Within DFT-PBE, rhombohedral Mo3WZrHf (R3m) (under biaxial strain of -1.5% in the (0001) plane) is found to have a calculated band gap of 0.0 eV.